First-principles data

Calculations on Ag₂CO₃ (P1) with PBE+D3 yield a magnetization M of 0.00 μB/atom.
Calculations on vacancy-ordered double perovskite Rb₂TeBr₆ with r2SCAN meta-GGA yield a formation enthalpy of -1.19 eV atom⁻¹.